purple plague (AuAl2) (space group Fm-3m), -0.5% uniaxial strain along [111] | PET-OMAD-S (machine-learned potential) (remark: without LO-TO splitting) | highest-frequency Γ mode without LO–TO splitting: 262 cm-1